Simulation summary

Crystal  Symmetry  Case  Method  Energy of substitution [eV]
Nb2ZrHfN4  P-6m2  B dopant on a N site (BN) (next to 3 Nb and 3 Zr), on 1 of 16 sublattice sites  r2SCAN  2.22
Ti2C  Fd-3m  As substituting for Ti, 1 in 32  PBEsol  3.04
YAgS2  P2/m  Hg substituting for Ag, 1 in 8  MACE-MPA-0 (machine-learned potential)  0.64
Ga4Ag2PdBa  R-3m  Cu dopant on a Pd site (CuPd), on 1 of 4 sublattice sites  r2SCAN  1.23